First-principles data

Calculations on bcc elemental iron (+3% biaxial strain in the (110) plane, other dimensions held) with GGA-PBEsol yield a net magnetic moment of 2.2 μB/atom. Experimentally, unstrained Fe (Im-3m) has a saturation moment per atom of 2.22 μB (from saturation magnetisation). Calculations on Se10 W4 Zr1 (P-3m1) with r2SCAN-L (remark: doubtful: it includes the strain energy of another functional's geometry) yield a formation energy of -0.5 eV/atom.